DFT results

RbNa5P2 in #156 | r²SCAN | me* 0.13 m_e
RhCu3 in #25 | r²SCAN | calculated band gap 0.00 eV
2H-gallium monosulfide, +2.4% shear strain between [1-100] and [0001] | r²SCAN+D3(BJ) | lowest optical phonon frequency at Γ (imaginary shown as negative) 20.13 cm-1
AgCuCdGeS4 in #82 | PBEsol | formation energy from the elements -0.40 eV per atom
IrNi in #166 | r²SCAN | mean density of states in a window of roughly ±0.2 eV centred on EF 1.304 states/eV per atom | mean Fermi speed 4.007 10⁵ m/s | Drude ħω_p (rms average over x, y and z) 7.781 eV | Drude ħω_p (ab-plane component) 7.846 eV | c-axis Drude plasma frequency 7.649 eV | bulk resistivity × MFP, directional mean 4.309 10⁻¹⁶ Ω m²
Ga3P2Sb in #119 | r²SCAN (remark: doubtful: the differences between the cells may be largely numerical noise or rounding) | lowest optical phonon frequency at Γ (imaginary shown as negative) 70.78 cm-1
TiNbAlN in #187 | r²SCAN | ρ_calc 5.560 g cm⁻³ | average nearest-neighbor distance 2.288 Å | lattice constant a 3.002 Å | c 13.91 Å | mean Nb-site bond distance (CN = 3) 2.191 Å
HfNbC2 in #160 | HSE06 (remark: without LO-TO splitting) | top zone-centre optical mode 707 cm-1
CdHgZn3S5 in R3m | Stillinger-Weber (force field) | bulk modulus B 84 GPa
B8 magnesium telluride, +1.5% shear strain between [1-100] and [11-20] | LDA | ΔE vs. the undeformed cell 0.412 meV/atom | shear stress 0.352 GPa
BaIn2O4 in #227 | LDA | me* 0.29 m_e
titanium(II) selenide in #194, -0.5% uniaxial strain along [0001] | LDA (VWN) | mean density of states in a window of roughly ±0.2 eV centred on EF 0.587 states/eV per atom | mean Fermi speed 2.449 10⁵ m/s